Computed values

With Boltzmann equation in r2SCAN, we obtain for Ga3Rh5O12 in P1 (temperature: 300) a mean lattice thermal conductivity in r2SCAN at 300 K of 17.0 W/(m K), a lattice thermal conductivity in its worst direction at 300 K by the Boltzmann equation in r2SCAN of 16.15 W/(m K), a ratio of the best direction's lattice thermal conductivity to the worst's at 300 K by the Boltzmann equation in r2SCAN of 1.12, a mean width of the phonons, as a share of their frequency, at 300 K by the Boltzmann equation in r2SCAN of 0.98 % and a share of the lattice thermal conductivity that is tunnelling between modes at 300 K by the Boltzmann equation in r2SCAN of 2.11 %.

With Boltzmann equation in PET-MAD, on a structure that the potential relaxed and DFT didn't, we obtain for NaCs2P3O9 in No. 198 (temperature: 300) a share of the lattice thermal conductivity that is tunnelling between modes at 300 K by the Boltzmann equation in a learned potential of 53.00 %, a share of the heat-carrying phonons' scattering that is by four-phonon collisions at 300 K by the Boltzmann equation in a learned potential of 13.0 %, a free path beyond which half of the heat is carried at 300 K by the Boltzmann equation in a learned potential of 11.1 nm, a lattice thermal conductivity along a at 300 K by the Boltzmann equation in a learned potential of 0.41 W/(m K), a lattice thermal conductivity along b at 300 K by the Boltzmann equation in a learned potential of 0.41 W/(m K) and a lattice thermal conductivity along c at 300 K by the Boltzmann equation in a learned potential of 0.41 W/(m K).

Calculations on the (11-20) SbAsTe2S surface in No. 156 with r2SCAN+rVV10 yield a surface energy of 0.43 J/m².

With r²SCAN, we obtain for Ni12Al7 intermetallic in No. 148 a formation energy of -0.46 eV per atom.

With Boltzmann equation in PET-MAD, on a structure that the potential relaxed and DFT didn't, we obtain for HfNF in F-43m (temperature: 300, grain: 20) a share of the lattice thermal conductivity that is tunnelling between modes at 300 K by the Boltzmann equation in a learned potential of 8.00 %, a share of the heat-carrying phonons' scattering that is by four-phonon collisions at 300 K by the Boltzmann equation in a learned potential of 7.0 %, a free path beyond which half of the heat is carried at 300 K by the Boltzmann equation in a learned potential of 4.5 nm, a lattice thermal conductivity along a at 300 K by the Boltzmann equation in a learned potential of 7.65 W/(m K), a lattice thermal conductivity along b at 300 K by the Boltzmann equation in a learned potential of 7.65 W/(m K) and a lattice thermal conductivity along c at 300 K by the Boltzmann equation in a learned potential of 7.65 W/(m K).

Calculations on the strontium platinum aluminum arsenide Sr2Pt7AlAs3 in No. 119 with r²SCAN yield a magnetic moment of 0.00 μB per atom.

With r²SCAN, we obtain for the yttrium zirconium nitride YZr5N6 in No. 12 a spread of the superconducting gap over the Fermi surface in r2SCAN of 43 %, a coherence length without defects in r2SCAN of 72 nm, a London penetration depth without defects of 39 nm, a product of λ and the phonons' mean square energy in r2SCAN of 1090 meV² and a logarithmic mean energy of the phonons that couple in r2SCAN of 30.4 meV.

With r²SCAN, we obtain for Ba3SiO in I4/mcm a magnetic moment of 0.00 μB per atom.

With r²SCAN, we obtain for the lanthanum titanium tungsten oxide La4Ti2W7O27 in No. 150 (wavelength: 633, thickness: 10) a redness a* of 42, a yellowness b* of 62, a chroma C* of 75, a share of sunlight that a flat surface absorbs of 38 %, a transmittance of daylight through a film 10 nm thick of 92 % and a width of the hyperbolic range of photon energy of 0.00 eV.

With r²SCAN, we obtain for the (011) face of titanium indium nitride Ti3InN in No. 63 a work function of 3.86 eV.

With r2SCAN+rVV10, we obtain for the cadmium zinc arsenide CdZn2As2 in No. 137 a formation energy of -0.18 eV per atom.

Calculations on Mg13Se7S6 in No. 148 (temperature: 300) with Boltzmann equation in PET-MAD, on a structure that the potential relaxed and DFT didn't yield a share of the heat-carrying phonons' scattering that is by four-phonon collisions at 300 K by the Boltzmann equation in a learned potential of 5.8 %, a free path beyond which half of the heat is carried at 300 K by the Boltzmann equation in a learned potential of 27.6 nm, a lattice thermal conductivity along a at 300 K by the Boltzmann equation in a learned potential of 2.67 W/(m K), a lattice thermal conductivity along b at 300 K by the Boltzmann equation in a learned potential of 2.67 W/(m K) and a lattice thermal conductivity along c at 300 K by the Boltzmann equation in a learned potential of 3.09 W/(m K).

Calculations on Be3TeSe2 in No. 9 with a fit to the RPA's screening (on r2SCAN's bands) yield an inverse range of the screening of 1.25 Å⁻¹.

Calculations on W12O32N in No. 38 (wavelength: 555, thickness: 200) with r²SCAN yield a redness a* of 12, a yellowness b* of -12, a chroma C* of 17, a share of sunlight that a flat surface absorbs of 63 %, a transmittance of daylight through a film 200 nm thick of 25 % and a width of the hyperbolic range of photon energy of 0.26 eV.

Calculations on CdPbSiS4 in No. 62 with r2SCAN+rVV10 yield a shear modulus of 14 GPa and a Young's modulus of 37 GPa.

With HSE, we obtain for PtPd3NaKSe6 in No. 156 a computed least direct gap of 1.84 eV.